First-principles data

At the r²SCAN level, Cu_Cd in monoclinic Ag2CdSiSe3Te (Cm) (1 in every 4 substituted) shows an energy of substitution of 1.32 eV.
According to N12, a neutral In vacancy (site 2 of 2) in Sc3In3Ga2N8 (P2/m) (32-atom cell, from the pure elements) has a defect formation enthalpy ΔH_f of 3.33 eV.
At the r²SCAN level, rhombohedral LiLuSe2 (R-3m) shows a G_H of 29.96 GPa, a Hill Young's modulus E_H of 73.95 GPa, an elastic stiffness constant C11 of 108.5 GPa, an elastic stiffness constant C12 of 26.96 GPa, an elastic stiffness constant C13 of 20.02 GPa and an elastic stiffness constant C33 of 74.51 GPa.
At the r²SCAN level, the (110) surface of tetragonal Ca3Mg2Al (P4/mmm) (10.8 Å thin film) shows a work function of 3.11 eV.
At the r²SCAN level, the (100) surface of tetragonal Cd5STe4 (I-4m2) (6.8 Å thin film) shows an ionization potential of 5.46 eV.
According to optB88-vdW, the (001) surface of orthorhombic CaPdAs2 (Cmcm) (9.3 Å thin film) has an average DOS within approximately ±0.2 eV of the Fermi level of 0.549 states/eV per atom.
At the SOGGA level, Ba2LaRuS3O3 (Fmm2) shows an average DOS within approximately ±0.4 eV of the Fermi level of 0.392 states/eV per atom, a spin polarization near the Fermi level of 6.30 % and a maximum local spin moment of 1.465 μB.
According to PET-OMAD-S (machine-learned potential), La2Au4CuGa3 (P-4m2) has an elastic stiffness constant C44 of 18.36 GPa and a Poisson's ratio (Voigt–Reuss–Hill average) of 0.442.
According to HSE, Ti4CoAg (P4/mmm) (remark: doubtful: it includes the strain energy of another functional's geometry) has a formation energy per atom of -0.19 eV per atom.
At the r²SCAN level, Au_Si in alpha-quartz SiO2 (P3_221) (16.7% Au substitution) shows an average bond length at the dopant site (4 nearest neighbors) of 1.957 Å and a ΔV_atom/V_atom of 3.245 %.
According to HLE16, Ru substituting for Hf in HfGeO4 (I41/a) (25% Ru) has a net spin magnetization integrated over the cell of 2.001 μB and a maximum local spin moment of 1.750 μB.
According to mTASK, Sc_V^× in tetragonal ScV4Al8 (I4/mmm) (26-atom supercell) (remark: doubtful) has a spin polarization near the Fermi level of -5.73 %, a net spin magnetization integrated over the cell of 9.844 μB and a maximum local spin moment of 2.261 μB.